α-Ga by PW91 → density of states within about 0.2 eV of the Fermi level 0.217 states/eV per atom, mean Fermi velocity 7.858 10⁵ m/s
NiAg₂ (Immm, No. 71), at the lattice parameters of NiCu₂ by rSCAN → density of states within about 0.2 eV of the Fermi level 0.350 states/eV per atom, mean Fermi velocity 7.572 10⁵ m/s
Pt₂Pd₂GeSi₃ (Pm, No. 6), (001) plane strained biaxially by -1.6% by DFT-PBEsol → density of states within about 0.2 eV of the Fermi level 0.292 states/eV per atom, energy relative to the unstrained cell 5.730 meV/atom, mean in-plane stress, positive in tension -3.762 GPa
Cu by DFT-PBEsol → density of states within about 0.2 eV of the Fermi level 0.298 states/eV per atom, mean Fermi velocity 10.94 10⁵ m/s, shear modulus (Hill average) 58.52 GPa, Young's modulus (Hill average) 157.1 GPa, elastic constant C11 205.5 GPa, elastic constant C12 145.8 GPa [experimental value: shear modulus = 46 GPa (99.90% pure), Young's modulus = 123 GPa (approximate), C11 = 170 GPa (fcc, single crystal, listed beside 0 K calculations), C12 = 121 GPa (fcc, single crystal)]
ZrSi₃CGe₃ (Pmm2, No. 25) by DFT (LDA) → density of states within about 0.2 eV of the Fermi level 0.173 states/eV per atom
MnP-type NiSi, (001) plane strained biaxially by +1.6% by DFT-PBE → density of states within about 0.2 eV of the Fermi level 0.253 states/eV per atom
VSn₃S₈, nanosheet, biaxially strained in plane by +3% by DFT-PBEsol (remark: doubtful: the cells may be in different spin or electronic states, so their differences needn't come from the stated change) → density of states within about 0.2 eV of the Fermi level 0.512 states/eV per atom, largest spin moment on one atom 0.001 μB, energy relative to the unstrained cell 16.99 meV/atom, spin polarisation near the Fermi level 91.34 %
TiCo (Pm3̄m, No. 221), at 8 GPa by RPBE (remark: doubtful) → density of states within about 0.2 eV of the Fermi level 0.868 states/eV per atom, spin polarisation near the Fermi level 44.49 %, largest spin moment on one atom 0.933 μB
HfTi₂IrSi₄ (Pm, No. 6), (001) plane strained biaxially by -1.2% by DFT-PBEsol → density of states within about 0.2 eV of the Fermi level 0.491 states/eV per atom
Te (Pm3̄m, No. 221), input structure in space group C2/m by DFT (LDA) → density of states within about 0.2 eV of the Fermi level 0.536 states/eV per atom, mean Fermi velocity 16.42 10⁵ m/s
VMoTe₄, nanosheet, at the lattice parameters of WMoTe₄ by DFT-PBE → density of states within about 0.2 eV of the Fermi level 0.643 states/eV per atom
CdPb3SeTe3 (P4/mmm) by DFT (LDA) (remark: doubtful) → density of states within about 0.2 eV of the Fermi level 0.096 states/eV per atom